Simulation summary

a-HfO2 with an OH site density of 6.7 sites/nm², reaction O-H* + HfCp2Me2 → O-Hf(C5H5)Me2* + CpH (HfCp2Me2 = bis(cyclopentadienyl)dimethylhafnium) at a full inhibitor layer of (dimethylamino)trimethylsilane (bound by SiMe3(NMe2) + H* → SiC3H9* + C2H7N; 2.5 per nm²), less one molecule per cell,, at a gas pressure of 10 Pa, in a 1.19 nm² simulation cell / transition-state theory on rev-vdW-DF2//r²SCAN+rVV10 (remark: not checked against measurements; from a constrained structure, not a true saddle; one patch of a glass that a learned potential made; with estimated vibrations) / lg(r_net / s⁻¹) per site, competing pathways excluded, T = 150 °C: -21.0 / lg(r_net / s⁻¹) per site, competing pathways excluded, T = 250 °C: -17.5 / lg(r_net / s⁻¹) per site, competing pathways excluded, T = 350 °C: -15.1